First-principles data

When B2 thallium monobromide (structure relaxed with r2SCAN+rVV10) is calculated with HISS, the calculated smallest direct gap is 2.68 eV. Experimentally, TlBr (Pm-3m) has a smallest direct gap of 3.02 eV.